{"formula": "strontium rhodium tin phosphide (SrRh₆Sn₃P)", "sg": "P6̄m2", "xc": "PET-OMAD-S (machine-learned potential)", "cell volume per atom [Å^3/atom]": 17}
{"formula": "Cs₃H₂F", "sg": "P3̄m1", "xc": "r²SCAN", "cell volume per atom [Å^3/atom]": 30}